crystal, system, functional, remark, ΔE_B(In 3d5/2) relative to the substrate line [eV]
bare InP(110), "surface In atom (bonded to 3 P, and to O of the adsorbate; 0.4 Å below the adsorbate-free surface's top heavy atom) beside intact adsorbed RuO4, coverage 0.68 per nm²", HSE06 ΔSCF on r2SCAN+rVV10 geometries, "its lab check passed, but had no case like this; partly dissociated, with a bond stretched by over 18%; at best metastable, as a reacted form is lower", -0.18